At the HSE06+D3(BJ)-ATM level, Sn₅GeN₈ [Pm] (remark: doubtful: it includes the strain energy of another functional's geometry) shows a ΔH_mix relative to Ge₃N₄ (P63/m) and Sn₃N₄ (P63/m) of 34.03 meV/atom.
At the HSE06+D3(BJ)-ATM level, SnGe₂N₄ [P2₁/m] (remark: doubtful: it includes the strain energy of another functional's geometry) shows a ΔH_mix relative to Ge₃N₄ (P63/m) and Sn₃N₄ (P63/m) of 36.56 meV/atom.